Calculated properties

Buckingham (force field) gives trigonal titanium(IV) oxide (No. 154) (-1.6% (0001) biaxial strain) an elastic strain energy of 1.241 meV per atom and a mean in-plane stress (negative in compression) of -0.579 GPa.
PBE gives wurtzite GaN (P63mc) a compression modulus of 171 GPa. When it is measured, the bulk modulus is 188 GPa (hexagonal).
HSEsol predicts that tetragonal lead zirconate titanate 50/50 (No. 107) (+2% biaxial strain parallel to (100), zero out-of-plane strain) has a theoretical smallest valence-to-conduction band gap at the same k-point of 3.834 eV.
LDA gives monoclinic CdBe₃F₈ (No. 12) a reciprocal of the direction-averaged inverse hole effective mass of 2.949 m₀.
PBE predicts that monoclinic TiIr₂NiSi₄ (No. 6) has a cell volume per atom of 14 A^3/atom.
SevenNet-l3i5 (machine-learned potential) predicts that tetragonal Ca₂ScNbO₆ (No. 87) (remark: without LO-TO splitting) has a highest optical phonon frequency at Γ of 802 cm⁻¹.
PBE+D3(BJ) predicts that Ga3AlSb4 (P3m1) (+2.25% shear strain between [1-100] and [11-20]) (remark: doubtful: the gap is so narrow that the bands may be crossed or inverted) has a theoretical smallest valence-to-conduction band gap at the same k-point of 0.051 eV.
PBE gives PdNiGeSi (Pm) a cell volume per atom of 15 A^3/atom.